First-principles data

H$_{2}$S adsorbed on a bare RuAl(110) slab, coverage 1.00 per nm², intact by vdW-DF2 (remark: at best metastable, as a reacted form is lower in r2SCAN+rVV10) → shortest S(adsorbate)-Ru(surface) bond length 2.50 angstrom
PhSH adsorbed on Ru(0001), with a quarter layer of O in hcp hollows (2×2), coverage 0.99 per nm², intact by rev-vdW-DF2 (remark: at best metastable, as a reacted form is lower in r2SCAN+rVV10) → shortest S(adsorbate)-Ru(surface) bond length 2.42 angstrom